r2SCAN meta-GGA predicts that the (11-20) face of Sr-Ag-In compound SrAgIn2 [R-3m, rhombohedral] (7.0 Å thick film) has a mean nearest-neighbour (NN) spacing of 2.954 angstrom, a height difference between the highest and lowest nuclei in the film of 4.952 angstrom and a minimum nearest-neighbour distance of 2.782 angstrom.
DFT (PBEsol) predicts that the (10-10) surface of CrRu2 [P63/mmc] (10.7 Å film) has a mean nearest-neighbour (NN) spacing of 2.406 angstrom, a height difference between the highest and lowest nuclei in the film of 9.368 angstrom and a minimum nearest-neighbour distance of 2.232 angstrom.
r2SCAN meta-GGA predicts that the (11-20) face of strontium rhodium oxide (SrRh2O6) [P-31m, trigonal] (5.2 Å thick film) has a mean nearest-neighbour (NN) spacing of 1.886 angstrom, a height difference between the highest and lowest nuclei in the film of 4.188 angstrom and a minimum nearest-neighbour distance of 1.770 angstrom.
DFT (PBEsol) predicts that a (110) film of GdPdBi (about 12 Å thick, with La for the outermost Gd) has a mean nearest-neighbour (NN) spacing of 2.828 angstrom, a thickness d from the bottommost to the topmost atom of 9.706 angstrom and a distance from a substituent to the closest unsubstituted atom of the slab of 2.900 angstrom.
r2SCAN meta-GGA predicts that the (11-20) face of Ru-Cu-Al compound Ru3CuAl2 [P-3m1, trigonal] (8.4 Å thick film) has a mean nearest-neighbour (NN) spacing of 2.536 angstrom, a height difference between the highest and lowest nuclei in the film of 6.538 angstrom and a minimum nearest-neighbour distance of 2.516 angstrom.
r2SCAN meta-GGA gives the (11-20) face of calcium mercury oxide (CaHgO2) [P6_3/mmc, hexagonal] (8.9 Å thick film) a mean nearest-neighbour (NN) spacing of 2.046 angstrom, a height difference between the highest and lowest nuclei in the film of 7.024 angstrom and a minimum nearest-neighbour distance of 1.956 angstrom.
DFT (PBEsol) gives a slab cut parallel to the (001) plane of lanthanum nickel germanide (La3Ni3Ge2) (film thickness ~8 Å, plane indexed on the ordered lattice, Y replacing the outermost La atoms) a mean nearest-neighbour (NN) spacing of 2.538 angstrom, a thickness d from the bottommost to the topmost atom of 5.335 angstrom and a distance from a substituent to the closest unsubstituted atom of the slab of 2.960 angstrom.
DFT (PBEsol) gives a slab cut parallel to the (10-10) plane of La-Ru-Zn compound LaRuZn (film thickness ~12 Å, plane indexed on the ordered lattice, Pr replacing the outermost La atoms) a mean nearest-neighbour (NN) spacing of 2.608 angstrom, a thickness d from the bottommost to the topmost atom of 10.40 angstrom and a distance from a substituent to the closest unsubstituted atom of the slab of 2.269 angstrom.
DFT (PBEsol) gives a (10-10) film of Ca6AuSb2 (about 14 Å thick (on the ordered crystal's own axes), with Sr for the outermost Ca) a mean nearest-neighbour (NN) spacing of 3.105 angstrom, a thickness d from the bottommost to the topmost atom of 12.94 angstrom and a distance from a substituent to the closest unsubstituted atom of the slab of 3.163 angstrom.
DFT (PBEsol) gives the (10-10) face of magnesium hafnium nitride (MgHfN2) [R-3m, rhombohedral] (5.5 Å thick film) a mean nearest-neighbour (NN) spacing of 1.995 angstrom, a height difference between the highest and lowest nuclei in the film of 4.306 angstrom and a minimum nearest-neighbour distance of 1.938 angstrom.
r2SCAN meta-GGA gives CCaPRu2(100) surface [Cmcm, orthorhombic] (5.7 Å thick film) a mean nearest-neighbour (NN) spacing of 2.096 angstrom, a height difference between the highest and lowest nuclei in the film of 3.925 angstrom and a minimum nearest-neighbour distance of 1.815 angstrom.
r2SCAN meta-GGA gives the (100) face of Y-Pd-Au compound Y2Pd2Au [P4/mbm, tetragonal] (14.8 Å thick film) a mean nearest-neighbour (NN) spacing of 2.859 angstrom, a height difference between the highest and lowest nuclei in the film of 14.11 angstrom and a minimum nearest-neighbour distance of 2.794 angstrom.